- rhombohedral LaErPAs [R3m, No. 160], +1.5% strain applied along the [0001] axis: SevenNet-0 (machine-learned potential) energy relative to the unstrained cell 1.310 meV/atom, uniaxial stress, positive in tension 1.083 GPa
- trigonal InGaAlAs3 [P3m1, No. 156]: PBE formation energy -0.33 eV/atom
- K2TiAs2 [Ibam]: PET-OMAD-S (machine-learned potential) (remark: without LO-TO splitting) highest zone-center phonon 373 cm-1
- Mo6SbS8 [R-3]: PBE volume 18.6 Å³/atom
- rhombohedral Ti2NbTa2C5 [R3m, No. 160], pressurized to 4.5 GPa: r²SCAN volume 10.7 Å³/atom
- Sr2TaSnO6 [P4/mmm]: PET-OMAD-S (machine-learned potential) volume 13.4 Å³/atom
- platinum monosulfide, freestanding sheet: LDA+SOC density of states within about 0.2 eV of the Fermi level 0.532 states/eV per atom
- hexagonal KPb2PCl2 [P-6m2, No. 187]: PBE bulk modulus 30 GPa
- marcasite FeS2 [Pnnm], +2% biaxial strain in the (001) plane, other dimensions held: GW (G₀W₀@PBEsol) (remark: doubtful: the step to a band edge, which was taken from another method's bands, may not hold here) calculated band gap 0.63 eV
- SrZrO3 [P4mm]: HSE06@PBE calculated smallest direct gap 5.616 eV
- trigonal Li2ThN2 [P-3, No. 147], pressurized to 3 GPa: HSEsol calculated smallest direct gap 3.427 eV
- Y2In3AlN6 [Cm], on the lattice of Y2Sc3AlN6: r²SCAN (remark: doubtful) hole mass (harmonic mean over directions) 0.369 m_e
- trigonal SnPb3 [P3m1, No. 156], pressurized to 1.5 GPa: LDA lattice constant a 4.663 Å, lattice constant c 7.714 Å, density 8.462 g/cm³, mean distance to the nearest neighbour 2.855 Å, shortest distance from Pb to its first shell of neighbours 2.844 Å, longest distance from Pb to its first shell of neighbours 2.909 Å
- WTeSe, freestanding sheet, +1.5% in-plane biaxial strain: PET-OMat-S (machine-learned potential) lowest optical phonon at the zone centre (negative if imaginary) 75.45 cm⁻¹
- vacancy-ordered double perovskite cesium hexachlorostannate(IV): SevenNet-0 (machine-learned potential) formation energy -1.62 eV/atom
- C14 TiZn2 [P63/mmc, No. 194], biaxially strained by +3% in the (0001) plane, cell otherwise fixed: PBEsol energy relative to the unstrained cell 21.04 meV/atom, mean in-plane stress, positive in tension 7.693 GPa
- orthorhombic CuMnAs [Pmm2, No. 25], biaxially strained by +1% in the (001) plane: PBEsol magnetic moment 0.97 μB/atom
- trigonal CdHfMoO6 [P312, No. 149]: vdW-DF-C09 (remark: without LO-TO splitting) highest zone-center phonon 742 cm-1
- monoclinic SnHfSi2O8 [Pm, No. 6], Pm-ordered, unlike-pair fraction 44%: MACE-MPA-0 (machine-learned potential) volume 10.2 Å³/atom
- tetragonal Rb2PbSnBr6 [P4/mmm, No. 123], at the lattice parameters of Rb2PbSnI6: HSE06@PBE calculated smallest direct gap 2.308 eV
- cubic NiTi2 [Fm-3m, No. 225]: RPBE lowest optical phonon at the zone centre (negative if imaginary) 215.6 cm⁻¹
- trigonal HfZrSnS6 [P3m1, No. 156], biaxially strained by +2% in the (0001) plane, cell otherwise fixed: HSE06@PBE calculated band gap 1.82 eV
- orthorhombic GeSiO4 [C2221, No. 20]: PBEsol volume 14.5 Å³/atom
- trigonal LuYO3 [P3m1, No. 156], biaxially strained by -1% in the (0001) plane: HSE06 calculated band gap 6.04 eV